Calculated properties

Compound	Symmetry	Functional	DOS near EF (about ±0.4 eV) [states/eV per atom]
Fe4ZnGa3Al4	Imm2	DFT (r2SCAN)	0.473